r2SCAN meta-GGA gives CuFe2Ge (F-43m, no. 216) a spin polarisation of the current of 0.0 %, a lowest plasma frequency of any direction of 2.95 eV, a highest plasma frequency of any direction of 2.95 eV, a resistivity times mean free path of 18.2 10⁻¹⁶ Ω m², a resistivity times mean free path, along the best axis of 18.2 10⁻¹⁶ Ω m² and a resistivity times mean free path, along the worst axis of 18.2 10⁻¹⁶ Ω m².
r2SCAN meta-GGA predicts that ordered Hf0.25Zr0.75Fe2 (R3m, no. 160) has a spin polarisation of the current of -1 %, a lowest plasma frequency of any direction of 3.29 eV, a highest plasma frequency of any direction of 3.30 eV, a resistivity times mean free path of 16.4 10⁻¹⁶ Ω m², a resistivity times mean free path, along the best axis of 16.4 10⁻¹⁶ Ω m² and a resistivity times mean free path, along the worst axis of 16.5 10⁻¹⁶ Ω m².
r2SCAN meta-GGA gives Mn3Fe6Al3C2 (P4/mmm) a spin polarisation of the current of 37 %, a lowest plasma frequency of any direction of 1.45 eV, a highest plasma frequency of any direction of 2.48 eV, a resistivity times mean free path of 21.8 10⁻¹⁶ Ω m², a resistivity times mean free path, along the best axis of 17.5 10⁻¹⁶ Ω m² and a resistivity times mean free path, along the worst axis of 43.6 10⁻¹⁶ Ω m².
r2SCAN meta-GGA gives RuFe3N (Pm-3m, no. 221) a spin polarisation of the current of 42 %, a lowest plasma frequency of any direction of 3.41 eV, a highest plasma frequency of any direction of 3.41 eV, a resistivity times mean free path of 14.9 10⁻¹⁶ Ω m², a resistivity times mean free path, along the best axis of 14.9 10⁻¹⁶ Ω m² and a resistivity times mean free path, along the worst axis of 14.9 10⁻¹⁶ Ω m².
r2SCAN+rVV10 predicts that Fe3Pt2Al (Cmmm) has a spin polarisation of the current of 62 %, a root-mean-square Fermi velocity of 6.39 10⁵ m/s, a lowest plasma frequency of any direction of 5.48 eV, a resistivity times mean free path of 11.0 10⁻¹⁶ Ω m², a resistivity times mean free path, along the best axis of 10.1 10⁻¹⁶ Ω m² and a resistivity times mean free path, along the worst axis of 12.1 10⁻¹⁶ Ω m².
r2SCAN meta-GGA gives Cu2FeP2 (C2/m, no. 12) a spin polarisation of the current of 0.0 %, a lowest plasma frequency of any direction of 3.40 eV, a highest plasma frequency of any direction of 4.06 eV, a resistivity times mean free path of 17.0 10⁻¹⁶ Ω m², a resistivity times mean free path, along the best axis of 15.3 10⁻¹⁶ Ω m² and a resistivity times mean free path, along the worst axis of 21.6 10⁻¹⁶ Ω m².
r2SCAN meta-GGA predicts that CoLiAs (P4/nmm, no. 129) has a spin polarisation of the current of 0.0 %, a lowest plasma frequency of any direction of 2.07 eV, a highest plasma frequency of any direction of 3.57 eV, a resistivity times mean free path of 17.1 10⁻¹⁶ Ω m², a resistivity times mean free path, along the best axis of 13.2 10⁻¹⁶ Ω m² and a resistivity times mean free path, along the worst axis of 42.2 10⁻¹⁶ Ω m².